Calculated properties

At the RPBE level, the isolated Mo adatom on Pt(111) at an A step (square microfacet) (remark: the same calculation in r2SCAN+rVV10 missed its lab check on barriers; the adatom is metastable, as it's lower once it enters or rearranges the surface; it may sink or react before it hops; functionals disagree on its spin) shows a hopping barrier on the upper terrace of 0.236 eV, a hopping barrier along the step's foot of 0.988 eV, a barrier for descending the step by a hop, from its upper edge of 0.953 eV, a Ehrlich-Schwoebel barrier by a hop (descent saddle less terrace saddle) of 0.553 eV, a barrier for descending the step by exchange, from its upper edge of 0.080 eV and a Ehrlich-Schwoebel barrier by exchange (descent saddle less terrace saddle) of -0.320 eV.